Computed values

(NOF2)(BF4) (space group C2, No. 5) by BSE on r2SCAN → O K-edge linear dichroism 14.96 Mb, E_CBM − E_peak for the first O K-edge XANES peak (BSE) 7.3 eV
HoRhGe2 (space group Immm), (103) surface by r²SCAN → vacuum work function 4.08 eV
AlWO4 (space group Immm) by r²SCAN → shear elastic modulus 153 GPa, E 383 GPa
K3NaZnP14 (space group P1) by r²SCAN → formation energy -0.36 eV/atom
ZnGa4P4S (space group Imm2) by r2SCAN+rVV10 → r2SCAN phonon thermal conductivity in the a direction at room temperature from Boltzmann transport theory 39.87 W/(m·K), BTE-calculated b-direction phonon thermal conductivity κ_ph at room temperature in r2SCAN 32.43 W/(m·K), lattice thermal conductivity along the c axis at room temperature (BTE, r2SCAN) 38.85 W/(m·K), phonon mean free path at 50% cumulative lattice thermal conductivity at room temperature (BTE, r2SCAN) 518.6 nm, Tr(κ_L)/3 of the isotopically pure material at room temperature (BTE, r2SCAN functional) 38.56 W/(m·K), four-phonon (4ph) share of scattering among the phonons responsible for heat transport at room temperature from the Peierls–Boltzmann equation in r2SCAN 11.5 %
ScGa2RhO6 (space group R-3m, No. 166) by G₀W₀@r2SCAN (with r2SCAN's spin-orbit coupling added) → calculated smallest direct gap from G0W0 with spin-orbit coupling 3.06 eV, calculated energy of the minimum direct gap above E_g in G₀W₀ with SO coupling 0.09 eV
ZnIr2Se4 (space group Fd-3m, No. 227), temperature: 300, mass of: Ir, mass: 102.9 by Boltzmann equation in r2SCAN, with Ir's mass set to 102.9 → off-diagonal share of the phonon thermal conductivity at room temperature from r2SCAN Boltzmann transport with one atomic species assigned a different mass 1.44 %, Γ_4ph/Γ_total of heat-carrying phonons at room temperature (r2SCAN, BTE, mass of one element changed) 4.2 %, Λ_50 at room temperature (phonon BTE, r2SCAN, mass of one element changed) 124.1 nm, lattice thermal conductivity along the a axis at room temperature from the Boltzmann transport equation in r2SCAN with the atomic mass of one element changed 16.04 W/(m·K), phonon thermal conductivity along the b axis at room temperature from r²SCAN Boltzmann transport calculations with the mass of one atomic species modified 16.04 W/(m·K), κ_L along c at room temperature (r2SCAN BTE, mass of one atomic species changed) 16.04 W/(m·K)
AgGa3 (space group Pmm2, No. 25) by r2SCAN+rVV10 → density 7.49 g/cm3, energy relative to competing phases 77 meV atom⁻¹, cohesive energy E_c 3.00 eV/atom, electronic density of states at the Fermi level N(E_F) 0.27 per eV per atom